When La₂SbTe₂(130) surface (Ibam) is calculated with r2SCAN+rVV10, the work function is 3.9 eV.